[r²SCAN+rVV10] As2SO6 [P21212]: bulk modulus = 29 GPa
[r2SCAN meta-GGA] Ba1 F5 Ga1 [P2₁2₁2₁, #19]: bulk modulus = 47 GPa
[r²SCAN+rVV10] Ca1 Pb3 Se4 [Cmmm, #65]: bulk modulus = 54 GPa
[r2SCAN meta-GGA] Ca2IrPdP2 [Pmc21]: bulk modulus = 96 GPa
[r²SCAN+rVV10] Ba1 Ga2 S6 Si1 [P1, #1]: bulk modulus = 41 GPa
[r2SCAN meta-GGA] Y4ThN5 [I4/m]: bulk modulus = 172 GPa
[r2SCAN meta-GGA] Ge2 Hf1 Li1 [P4/nmm, #129]: bulk modulus = 87 GPa
[r2SCAN meta-GGA] Al2 Ge1 La2 [Cmcm, #63]: bulk modulus = 67 GPa